Calculated properties

Task: estimate the DFT-PBE result for cubic cobalt diselenide.
Answer: electronic density of states near the Fermi level (within about 0.4 eV) 0.749 states/eV per atom

Q: What does DFT (LDA) give for RuCo2NiSi8 in C2/m?
A: The electronic density of states near the Fermi level (within about 0.4 eV) is 0.377 states/eV per atom.

Task: estimate the DFT-PBE result for B6NP3Sb2 in P3m1, no. 156.
Answer: electronic density of states near the Fermi level (within about 0.4 eV) 0.059 states/eV per atom

Q: What does vdW-DF give for CdCuAl4O8 in F-43m, no. 216 (+2% (001) biaxial strain, out-of-plane dimension fixed) (remark: doubtful)?
A: The electronic density of states near the Fermi level (within about 0.4 eV) is 0.250 states/eV per atom and the spin polarization near E_F is -70.89 %.

Q: What does DFT-r2SCAN give for ordered W0.5Mo0.5Te2 in Pm, no. 6?
A: The electronic density of states near the Fermi level (within about 0.4 eV) is 0.270 states/eV per atom.

Q: What does PBE+SOC give for In2CuSn3 in P63/mmc (remark: doubtful)?
A: The electronic density of states near the Fermi level (within about 0.4 eV) is 0.493 states/eV per atom.

Task: estimate the DFT (LDA) result for Cr5S8 in P-3m1, no. 164 (under 2 GPa pressure).
Answer: electronic density of states near the Fermi level (within about 0.4 eV) 0.481 states/eV per atom, spin polarization near E_F 65.66 % and maximum spin magnetic moment on a single atom 2.964 μB

Task: estimate the DFT-PBEsol result for MnCoPtNi9 in P4mm.
Answer: electronic density of states near the Fermi level (within about 0.4 eV) 1.317 states/eV per atom, spin polarization near E_F -42.84 % and maximum spin magnetic moment on a single atom 3.198 μB

Q: What does DFT-r2SCAN give for ordered NiGe0.125Si0.875 in Cm, no. 8 (ε_biax = +0.8% in the (001) plane)?
A: The electronic density of states near the Fermi level (within about 0.4 eV) is 0.283 states/eV per atom and the average in-plane stress (tensile positive) is 1.912 GPa.

Task: estimate the rev-vdW-DF2 result for PbSi6C5Ge2 in R3m, no. 160.
Answer: electronic density of states near the Fermi level (within about 0.4 eV) 0.143 states/eV per atom

Q: What does LAK give for Nb2ZrN3 in P2/m (on the lattice of Hf2ZrN3)?
A: The electronic density of states near the Fermi level (within about 0.4 eV) is 0.441 states/eV per atom.

Task: estimate the DFT-PBEsol result for HfNb3O8 in Immm, no. 71 (+3.6% (010) biaxial strain, out-of-plane dimension fixed).
Answer: electronic density of states near the Fermi level (within about 0.4 eV) 0.514 states/eV per atom